First-principles data

Na4O4Ru (space group I4/m) was studied in r2SCAN+DMFT at 600 K, where its relative spectral weight of the magnetic ions at the poorer edge of that gap equals 0.00 %.
A (310) slab of Cu2SSnTe2 (space group Cmc2_1) was studied in DFT (r2SCAN), where its work function equals 5.0 eV.